Calculated properties

NiCeGe3 (space group I4mm, #107), (112) facet by DFT-LDA → surface energy per unit area 1.10 J/m2
Nb7MoCo8Sn8 (space group F-43m), (100) surface, no spin by r2SCAN meta-GGA → surface energy per unit area 2.32 J/m2
GaV8Si7As8 (space group P-4m2, #115), (001) facet by r2SCAN meta-GGA → surface energy per unit area 1.04 J/m2
Zn4O13Se3 (space group F-43c, #219), (110) facet by r2SCAN meta-GGA (remark: perhaps lowered by a distortion) → surface energy per unit area 0.42 J/m2
SrCsI3 (space group Cmcm, #63), (130) facet by r2SCAN meta-GGA → surface energy per unit area 0.15 J/m2
ZrPbBa2O6 (space group R-3, #148), (10-14) facet by r2SCAN meta-GGA → surface energy per unit area 1.13 J/m2
Tm3AlO6 (space group R-3), (21-31) surface by r2SCAN meta-GGA → surface energy per unit area 1.45 J/m2
Fe2RuAl2Si3 (space group P-1), (10-2) surface by r2SCAN meta-GGA → surface energy per unit area 1.78 J/m2
Ga3Mo3Ge2As (space group C2, #5), (201) facet by r2SCAN+rVV10 → surface energy per unit area 1.81 J/m2
ZrRu2Ge (space group Fm-3m, #225), (100) facet by r2SCAN+rVV10 → surface energy per unit area 2.76 J/m2
Hf2InNS2 (space group R-3m, #166), (0001) facet by r2SCAN meta-GGA → surface energy per unit area 0.27 J/m2
Mn2Ru3Si (space group Immm), (010) surface by r2SCAN meta-GGA → surface energy per unit area 2.43 J/m2
HgK2Te (space group P4/mmm, #123), (113) facet by r2SCAN meta-GGA → surface energy per unit area 0.21 J/m2
Zr2Ir6B (space group Fm-3m), (331) surface by r2SCAN meta-GGA → surface energy per unit area 2.90 J/m2
ZrGeSi (space group Cmcm, #63), (131) facet by r2SCAN meta-GGA → surface energy per unit area 1.40 J/m2
Ta4Ba3O12 (space group Im-3m, #229), (310) facet by r2SCAN meta-GGA → surface energy per unit area 1.29 J/m2
Cu2GaAlTe4 (space group Pmn21), (010) surface by r2SCAN meta-GGA → surface energy per unit area 0.19 J/m2
Al2In2PtPd7 (space group Pm, #6), (012) facet by r2SCAN+rVV10 → surface energy per unit area 1.76 J/m2
SnCs2Te3 (space group C2/m, #12), (11-1) facet by r2SCAN meta-GGA → surface energy per unit area 0.10 J/m2
HfTe (space group I41md), (103) surface by r2SCAN+rVV10 → surface energy per unit area 1.37 J/m2
Bi2PaCa (space group R-3m, #166), (10-17) facet by r2SCAN meta-GGA → surface energy per unit area 0.75 J/m2
Fe2Nb (space group Fd-3m, #227), (111) facet by r2SCAN meta-GGA → surface energy per unit area 2.68 J/m2
CsCl-type OsHf, (211) facet by r2SCAN meta-GGA → surface energy per unit area 3.08 J/m2
Cu5Sc3 (space group P4/mmm, #123), (111) facet by r2SCAN meta-GGA → surface energy per unit area 1.51 J/m2